Computed values

rhombohedral K2Pt(IO3)6 (No. 148), CB electrons by r2SCAN + SOC (remark: The electrons are so heavy that they may hop rather than move in bands, which the calculation assumes) -> (S²σ/τ)_max at T = 300 K 3.6 ×10¹⁰ W/(m K² s), (S²σ/τ)_max at T = 600 K 3.1 ×10¹⁰ W/(m K² s), (S²σ/τ)_max at T = 900 K 3.6 ×10¹⁰ W/(m K² s)
Cd2Zn2Te3Se (C2), electrons by r2SCAN + SOC -> (S²σ/τ)_max at T = 300 K 1.2 ×10¹⁰ W/(m K² s), (S²σ/τ)_max at T = 600 K 3.4 ×10¹⁰ W/(m K² s), (S²σ/τ)_max at T = 900 K 6.5 ×10¹⁰ W/(m K² s)
tetragonal Pb4ZrTi3O12 (No. 107), holes by HSE06 + SOC -> (S²σ/τ)_max at T = 300 K 6.9 ×10¹⁰ W/(m K² s), (S²σ/τ)_max at T = 600 K 19 ×10¹⁰ W/(m K² s), (S²σ/τ)_max at T = 900 K 32 ×10¹⁰ W/(m K² s)
half-Heusler LiGaSi, holes by HSE06 + SOC -> (S²σ/τ)_max at T = 300 K 17 ×10¹⁰ W/(m K² s), (S²σ/τ)_max at T = 600 K 45 ×10¹⁰ W/(m K² s), (S²σ/τ)_max at T = 900 K 76 ×10¹⁰ W/(m K² s)
tetragonal ordered CaSe0.25S0.75 (No. 123), holes by HSE06 + SOC -> (S²σ/τ)_max at T = 300 K 5.1 ×10¹⁰ W/(m K² s), (S²σ/τ)_max at T = 600 K 14 ×10¹⁰ W/(m K² s), (S²σ/τ)_max at T = 900 K 26 ×10¹⁰ W/(m K² s)
Cs2NiF6 (Fm-3m), electrons by HSE06 + SOC (remark: The electrons are so heavy that they may hop rather than move in bands, which the calculation assumes) -> (S²σ/τ)_max at T = 300 K 10 ×10¹⁰ W/(m K² s), (S²σ/τ)_max at T = 600 K 8.6 ×10¹⁰ W/(m K² s), (S²σ/τ)_max at T = 900 K 6.5 ×10¹⁰ W/(m K² s)
monoclinic Li3NbO4 (No. 13), holes by r2SCAN + SOC -> (S²σ/τ)_max at T = 300 K 17 ×10¹⁰ W/(m K² s), (S²σ/τ)_max at T = 600 K 28 ×10¹⁰ W/(m K² s), (S²σ/τ)_max at T = 900 K 33 ×10¹⁰ W/(m K² s)
tetragonal BeCdSi2As4 (No. 82), CB electrons by HSE06 + SOC -> max. power factor/τ (Seebeck magnitude ≥ 100 μV/K, T = 600 K) 54 ×10¹⁰ W/(m K² s)